{"formula": "F-adsorbed cubic TaN(100) (θ = 20.8 F/nm², initially adsorbate-free surface)", "case": "surface area of 0.77 nm² per cell", "xc": "r2SCAN+rVV10", "remark": "a rebuilt layer, which a real surface needn't reach; from a provisional projection; r2SCAN+rVV10's magnetism here may be an artefact; the slab may be too thin; the starting surface has a lower form", "mean F-Ta ICOHP (added F bonded to 2 Ta, with at least one of those over 0.6 Å above it) [eV]": -3.91, "mean F-Ta bond order ICOBI (added F bonded to 2 Ta, with at least one of those over 0.6 Å above it)": 0.37}
{"formula": "a rearranged form of amorphous Ta2O5 with OH, after adsorbing 3.1 HF per nm²", "case": "1.27 nm² cell", "xc": "r2SCAN+rVV10", "remark": "from a provisional projection; one patch of a glass that a learned potential made", "mean F-Ta ICOHP (added F bonded to 1 Ta) [eV]": -6.08, "mean F-Ta bond order ICOBI (added F bonded to 1 Ta)": 0.69}